single Si-for-W substitution in the uppermost atomic plane of W(110) | rev-vdW-DF2 (remark: this method missed its lab check on pure metals) | formation energy of substitutional Si on the W site (referenced to the elemental solids): -1.15 eV | ΔE$_{seg}$ (this site minus the equivalent site at 4.4 Å depth): -1.65 eV
single Al dopant replacing a host atom 5.2 Å under the Rh(110) surface | rev-vdW-DF2 (remark: this method missed its lab check on pure metals; run without spin, though it may be magnetic) | formation energy of substitutional Al on the Rh site (referenced to the elemental solids): -1.87 eV
Mo in place of one Cu atom 2.5 Å below the Cu(110) surface | rev-vdW-DF2 (remark: this method missed its lab check on pure metals) | formation energy of substitutional Mo on the Cu site (referenced to the elemental solids): 1.74 eV | ΔE$_{seg}$ (this site minus the equivalent site at 3.7 Å depth): 0.01 eV
Ga_Ru defect 2.1 Å beneath the Al/Ru-terminated (110) surface of RuAl | rev-vdW-DF2 (remark: this method missed its lab check on pure metals) | substitutional impurity formation energy (μ_Ga set by gaseous GaH$_{3}$ minus 3/2 H$_{2}$, μ_Ru by bulk solid Ru): -1.40 eV | ΔE$_{seg}$ (this site minus the equivalent site at 4.2 Å depth): -0.49 eV
Cu in place of one Sc atom 4.9 Å below the Al/Sc-terminated Al3Sc(111) surface | BEEF-vdW on rescaled rev-vdW-DF2 geometries (remark: the same calculation in rev-vdW-DF2 missed its lab check on pure metals) | formation energy of substitutional Cu on the Sc site (referenced to the elemental solids): 2.48 eV
one substitutional aluminum atom on the titanium sublattice 2.8 Å beneath the Si/Ti-terminated (131) facet of TiSi$_{2}$ in the C54 structure, axes a < b < c | RPBE on rescaled rev-vdW-DF2 geometries (remark: the same calculation in rev-vdW-DF2 missed its lab check on pure metals) | formation energy of substitutional Al on the Ti site (referenced to the elemental solids): 2.77 eV | ΔE$_{seg}$ (this site minus the equivalent site at 4.6 Å depth): 0.20 eV
Ge in place of one Si atom 1.9 Å below the Si-terminated PtSi(011) surface, axes b < a < c | BEEF-vdW on rescaled rev-vdW-DF2 geometries (remark: the same calculation in rev-vdW-DF2 missed its lab check on pure metals) | formation energy of substitutional Ge on the Si site (referenced to the elemental solids): 0.49 eV | ΔE$_{seg}$ (this site minus the equivalent site at 5.1 Å depth): 0.03 eV
single Zn dopant replacing a host atom 4.6 Å under the Mo(100) surface | RPBE on rescaled rev-vdW-DF2 geometries (remark: the same calculation in rev-vdW-DF2 missed its lab check on pure metals) | formation energy of substitutional Zn on the Mo site (referenced to the elemental solids): 0.89 eV
B in place of one Ni atom 1.7 Å below the Ni/Si-terminated NiSi(111) surface, axes b < a < c, B relaxes off the site | r2SCAN+rVV10 on rescaled rev-vdW-DF2 geometries (remark: the same calculation in rev-vdW-DF2 missed its lab check on pure metals) | energy to replace one nickel atom with boron, referred to gaseous BH$_{3}$ less 3/2 H$_{2}$ and to ferromagnetic solid nickel: 0.66 eV | ΔE$_{seg}$ (this site minus the equivalent site at 4.0 Å depth): -0.98 eV
substitutional Ir at a top-layer Si site of the Si-terminated CoSi$_{2}$(111) surface, Ir relaxes off the site | BEEF-vdW on rescaled rev-vdW-DF2 geometries (remark: the same calculation in rev-vdW-DF2 missed its lab check on pure metals; the thin clean slab is slightly more stable with its upper planes slid) | formation energy of substitutional Ir on the Si site (referenced to the elemental solids): 0.30 eV | ΔE$_{seg}$ (this site minus the equivalent site at 6.1 Å depth): -0.06 eV
substitutional W on one Si site 2.7 Å below the Si-terminated IrSi(011) surface, axes b < a < c | r2SCAN+rVV10 on rescaled rev-vdW-DF2 geometries (remark: the same calculation in rev-vdW-DF2 missed its lab check on pure metals; a whole plane shifted sideways, so it may depend on the slab's size) | formation energy of substitutional W on the Si site (referenced to the elemental solids): 2.09 eV
rhodium in place of an titanium atom in amorphous Ti$_{47}$N$_{33}$O$_{20}$, mean over sites | PBEsol on r2SCAN geometries (remark: not checked against measurements; a learned potential made the glass) | substitution energy with bulk Rh and bulk Ti as reference states: 3.30 eV
one ruthenium atom incorporated in delta-phase Ni$_{2}$Si at the silicon lattice site 3.5 Å below the (100) surface terminated by nickel, axes b < a < c | RPBE on rescaled rev-vdW-DF2 geometries (remark: the same calculation in rev-vdW-DF2 missed its lab check on pure metals; the clean slab may be magnetic; metastable, as a structure with a displaced host atom lies lower) | formation energy of substitutional Ru on the Si site (referenced to the elemental solids): 3.05 eV
substitutional boron impurity on a host site 0.7 Å below the stepped (211) face of iridium, B relaxes off the site | rev-vdW-DF2 (remark: this method missed its lab check on pure metals) | substitutional impurity formation energy (μ_B set by gaseous BH$_{3}$ minus 3/2 H$_{2}$, μ_Ir by bulk solid Ir): -0.39 eV | ΔE$_{seg}$ (this site minus the equivalent site at 4.6 Å depth): -1.03 eV
single Hf-for-Ru substitution in the uppermost atomic plane of Ru(0001) | BEEF-vdW on rescaled rev-vdW-DF2 geometries (remark: the same calculation in rev-vdW-DF2 missed its lab check on pure metals) | formation energy of substitutional Hf on the Ru site (referenced to the elemental solids): -1.49 eV | ΔE$_{seg}$ (this site minus the equivalent site at 4.2 Å depth): -0.88 eV
F in place of one Si atom 3.0 Å below the Si-terminated NiSi2(111) surface, F relaxes off the site | BEEF-vdW on rescaled rev-vdW-DF2 geometries (remark: the same calculation in rev-vdW-DF2 missed its lab check on pure metals) | E$_{f}$(F_Si) vs. HF(g) − 0.5 H$_{2}$(g) and solid Si: 1.38 eV | ΔE$_{seg}$ (this site minus the equivalent site at 4.6 Å depth): -0.31 eV